First-principles data

## Mg2ZrN2 (No. 164)
r2SCAN+rVV10 results
density: 4.11 g/cm³
energy above competing phases: 96 meV/atom
cohesive energy: 5.08 eV/atom
states at Fermi level: 0.24 per eV per atom

## NbIn (No. 139)
r2SCAN+rVV10 results
density: 8.19 g/cm³
energy above competing phases: 71 meV/atom
cohesive energy: 4.76 eV/atom
states at Fermi level: 0.73 per eV per atom

## CsCuPdS5 (No. 11)
r2SCAN+rVV10 results
density: 4.22 g/cm³
energy above competing phases: -7 meV/atom
cohesive energy: 3.65 eV/atom

## LaPdCu (No. 187)
r²SCAN results
density: 7.91 g/cm³
energy above competing phases: 23 meV/atom
cohesive energy: 4.53 eV/atom
states at Fermi level: 0.60 per eV per atom

## chalcopyrite copper aluminum ditelluride
r2SCAN+rVV10 results
density: 5.31 g/cm³
energy above competing phases: -32 meV/atom
cohesive energy: 3.62 eV/atom
experiment: density = 5.5 g/cm³ (chalcopyrite)

## Zr6CN2 (No. 12)
r²SCAN results
density: 6.47 g/cm³
energy above competing phases: 46 meV/atom
cohesive energy: 6.83 eV/atom
states at Fermi level: 0.48 per eV per atom

## Hf3Se (Cmcm)
r2SCAN+rVV10 results
density: 12.90 g/cm³
energy above competing phases: 52 meV/atom
cohesive energy: 6.36 eV/atom
states at Fermi level: 0.54 per eV per atom

## Bi3AsSe3 (P21/m)
r²SCAN results
density: 7.20 g/cm³
energy above competing phases: 50 meV/atom
cohesive energy: 2.74 eV/atom

## NbMo2O6 (No. 136)
GGA-PBEsol results
density: 6.28 g/cm³
energy above competing phases: 68 meV/atom
states at Fermi level: 0.36 per eV per atom

## CuMg2AlTe4 (I-42m)
r2SCAN+rVV10 results
density: 4.48 g/cm³
energy above competing phases: 26 meV/atom
cohesive energy: 3.38 eV/atom

## NdMn2Si2 (No. 139)
r²SCAN results
density: 5.78 g/cm³
energy above competing phases: -84 meV/atom
states at Fermi level: 0.63 per eV per atom

## In2GaAs3 (I-4m2)
r2SCAN+rVV10 results
density: 5.54 g/cm³
energy above competing phases: 21 meV/atom
cohesive energy: 3.28 eV/atom

## ZrSnTe (P4/nmm)
r2SCAN+rVV10 results
density: 7.68 g/cm³
energy above competing phases: -48 meV/atom
cohesive energy: 4.77 eV/atom
states at Fermi level: 0.22 per eV per atom
experiment: density = 7.826 g/cm³ (tetragonal, calculated from X-ray cell)

## tungsten ditelluride (No. 31)
optB86b-vdW results
density: 9.32 g/cm³
energy above competing phases: -68 meV/atom
states at Fermi level: 0.19 per eV per atom
experiment: density = 9.43 g/cm³ (orthorhombic, 298 K)

## ZrTa2Se6 (C2/m)
r2SCAN+D4 results
density: 7.27 g/cm³
energy above competing phases: 44 meV/atom
states at Fermi level: 0.47 per eV per atom

## Sc11Ga20TcO48 (No. 22)
r²SCAN results
density: 5.33 g/cm³
energy above competing phases: 74 meV/atom
cohesive energy: 5.65 eV/atom

## Al16BAs15S48 (No. 8)
optB86b-vdW results
density: 2.99 g/cm³
energy above competing phases: 49 meV/atom

## Ba8MgZn7As8F8 (No. 119)
r2SCANh results
density: 5.60 g/cm³
energy above competing phases: -1 meV/atom

## Zr2Ni3Si (No. 194)
GGA-PBEsol results
density: 7.78 g/cm³
energy above competing phases: 41 meV/atom
states at Fermi level: 0.83 per eV per atom

## cesium telluride (No. 62)
r²SCAN results
density: 4.09 g/cm³
energy above competing phases: -166 meV/atom
cohesive energy: 2.45 eV/atom
experiment: density = 4.3 g/cm³ (pycnometric)

## CuIn24As7Te24 (No. 1)
r2SCAN+rVV10 results
density: 5.70 g/cm³
energy above competing phases: 52 meV/atom
cohesive energy: 3.02 eV/atom

## ZrIrIn (No. 189)
r2SCAN+rVV10 results
density: 11.80 g/cm³
energy above competing phases: 3 meV/atom
cohesive energy: 6.14 eV/atom
states at Fermi level: 0.27 per eV per atom

## Ru2Pt3 (No. 166)
r²SCAN results
density: 17.90 g/cm³
energy above competing phases: 18 meV/atom
cohesive energy: 5.94 eV/atom
states at Fermi level: 1.01 per eV per atom

## Mg7CrMo16O32 (No. 23)
r2SCAN+U results
density: 5.54 g/cm³
energy above competing phases: 30 meV/atom